formula, space group, case, theory, remark, result
Te2SbAsCl2, Cm, -, PET-MAD-S 1.6+D3(BJ) (machine-learned potential), -, formation enthalpy -0.49 eV atom⁻¹
ordered InAs0.2Sb0.8, R3m, +3% (0001) biaxial strain, r2SCAN meta-GGA, -, strain perpendicular to the (0001) plane -1.690 %
CoPdPt2, P4/mmm, 90° spin spiral, WC, -, calculated Eg 0.00 eV
Mo3S5Te, P3m1, -, optB88-vdW, -, calculated Eg 0.00 eV
AgFe2GaTe4, Fmm2, -, BEEF-vdW, not the ground state, calculated Eg 0.00 eV
Bi2SbSe4, Imma, -, DFT (PBEsol), -, lowest Γ-point phonon frequency excluding acoustic modes (imaginary reported as negative) -31.77 1/cm
Bi5Eu2In, I4/mmm, -, DFT (PBEsol), not the ground state, formation enthalpy -0.53 eV atom⁻¹
CdPb6Se8Sn, P2/m, uniaxial strain ∥ [100]: -1%, HSE06 hybrid DFT, -, "calculated minimum direct band gap 0.472 eV; E_strain 0.522 meV/atom; σ (uniaxial, tension positive) -0.561 GPa"